Computed values

Task: estimate the HSE06 result for RbAg2AsS4 (space group I222).
Answer: maximum phonon frequency ω_max at Γ (HSE06, no NAC) 412 cm-1, absolute Raman efficiency of the dominant line in the 150 to 450 cm⁻¹ window at the HSE06 level 1436.6 10⁻⁹ per cm and steradian, total Raman scattering efficiency in the 150–450 cm⁻¹ range (HSE06, LO modes excluded) 2641.9 10⁻⁹ per cm and steradian, fraction of the full spectrum's integrated Raman intensity due to the strongest line from 150 to 450 cm⁻¹, calculated with HSE06 43 % and HSE06 phonon frequency ω of the strongest Raman-active mode with 150 < ω < 450 cm⁻¹ 378 cm-1

Q: What does AMSET without the carriers' screening of phonons (r²SCAN's bands fitted to HSE06's, with spin-orbit coupling) give for Cd4TeSe3 (space group Pmm2)?
A: The n-type carrier mobility at 300 K computed with AMSET is 468 cm2/V·s, the n-type PF_max at 300 K calculated with AMSET is 2.7 μW/(cm K²), the AMSET thermopower at n = 10¹⁹ cm⁻³ and T = 300 K is -77 uV/K, the maximum n-type thermoelectric figure of merit at 300 K for an assumed κL is 0.08, the AMSET-calculated n-type mobility at 300 K along the axis with the second-highest mobility is 468 cm2/V·s and the intrinsic electron–polar-phonon scattering rate at 300 K is 32.0 per ps.

Task: estimate the r²SCAN result for telluropalladinite (Pd9Te4).
Answer: theoretical band gap 0.00 eV

Task: estimate the r²SCAN result for the AgRh2(0001) surface (space group No. 164).
Answer: E_surf 1.45 J/m²